Calculated properties

Q: What does r²SCAN+rVV10 give for Sr2Al2O5 (310) [Ima2, #46] (remark: may be polar)?
A: The surface energy is 2.08 J/m².

Q: What does r2SCAN meta-GGA give for Y3InO6 (0001) [R-3, #148]?
A: The surface energy is 1.45 J/m².

Q: What does r2SCAN meta-GGA give for the (110) surface of Hf2Co [I4/mcm]?
A: The surface energy is 2.15 J/m².

Task: estimate the r²SCAN+rVV10 result for the (112) surface of MgCdTe2 [P-4m2].
Answer: surface energy 0.42 J/m²

Q: What does r2SCAN meta-GGA give for the (121) surface of Nb6Si5 [Ibam]?
A: The surface energy is 2.14 J/m².

Q: What does r²SCAN+rVV10 give for the (101) face of eta carbide (Fe2C)?
A: The surface energy is 1.99 J/m².

Q: What does r2SCAN meta-GGA give for Bi2MgTe4 (0001) [R-3m, #166]?
A: The surface energy is 0.04 J/m².

Q: What does r²SCAN+rVV10 give for HfSnS3 (101) [Pnma, #62]?
A: The surface energy is 0.29 J/m².

Task: estimate the r2SCAN meta-GGA result for the (10-1) face of lithium trivanadate (LiV3O8) [P21/m, #11] (remark: may be polar).
Answer: surface energy 0.70 J/m²

Q: What does r2SCAN meta-GGA give for Ca3Zn (021) [Cmcm, #63]?
A: The surface energy is 0.57 J/m².

Q: What does r2SCAN meta-GGA give for CuAu-I GaAlAs2 (210)?
A: The surface energy is 0.99 J/m².

Q: What does r2SCAN meta-GGA give for Y2Tc2C3 (001) [C2/m, #12]?
A: The surface energy is 1.62 J/m².

Task: estimate the r2SCAN meta-GGA result for BaPd3Sn2 (10-10) [P6mm, #183].
Answer: surface energy 0.68 J/m²

Task: estimate the r2SCAN meta-GGA result for CaAg10Al2 (110) [Immm, #71].
Answer: surface energy 1.02 J/m²

Task: estimate the r²SCAN+rVV10 result for SrZnF4 (021) [Cmc21, #36].
Answer: surface energy 0.72 J/m²

Q: What does r2SCAN meta-GGA give for Ca2ScPt7As3 (118) [I-4m2, #119]?
A: The surface energy is 1.19 J/m².

Task: estimate the r2SCAN meta-GGA result for the (011) surface of LiTaO3 [Pnma].
Answer: surface energy 0.75 J/m²

Q: What does r2SCAN meta-GGA give for alpha-ThSi2-type lanthanum digermanide (105) [I41/amd, #141]?
A: The surface energy is 0.60 J/m².

Task: estimate the DFT (PBEsol) result for Y2Ni2Sn (013) [Immm, #71] (nonmagnetic calculation).
Answer: surface energy 1.42 J/m²

Q: What does r2SCAN meta-GGA give for BaMg2P2 (10-12) [P-3m1, #164]?
A: The surface energy is 0.72 J/m².

Q: What does r2SCAN meta-GGA give for BaSrZr2O6 (102) [P4/mmm, #123]?
A: The surface energy is 1.31 J/m².

Task: estimate the r2SCAN meta-GGA result for Ca(BrO3)2·H2O (100) [P21/c, #14].
Answer: surface energy 0.24 J/m²

Task: estimate the r2SCAN meta-GGA result for Sr2Rh12Si7 (11-20) [P-6, #174].
Answer: surface energy 1.83 J/m²

Q: What does r2SCAN meta-GGA give for ZrTiC (101) [C2/m, #12]?
A: The surface energy is 1.90 J/m².

Q: What does r²SCAN+rVV10 give for TlScSe2 (0001) [R-3m, #166] (remark: may be polar)?
A: The surface energy is 0.82 J/m².

Q: What does r²SCAN+rVV10 give for In2Se5 (001) [C2/m, #12] (remark: perhaps lowered by a distortion)?
A: The surface energy is 0.19 J/m².

Q: What does r2SCAN meta-GGA give for Ac3N2 (0001) [R-3m, #166]?
A: The surface energy is 0.52 J/m².

Q: What does r²SCAN+rVV10 give for the (010) surface of Sr2GeSe4 [Ama2]?
A: The surface energy is 0.56 J/m².

Task: estimate the r2SCAN meta-GGA result for Sr2MnO4 (001) [I4/mmm, #139].
Answer: surface energy 0.66 J/m²

Q: What does r²SCAN+rVV10 give for LaAu3In4 (111) [P4/mmm, #123]?
A: The surface energy is 1.00 J/m².

Q: What does r2SCAN meta-GGA give for brownmillerite-type Sr2MnGaO5 (411)?
A: The surface energy is 1.31 J/m².

Q: What does r²SCAN+rVV10 give for TbScTe (111) [P4/nmm, #129]?
A: The surface energy is 1.11 J/m².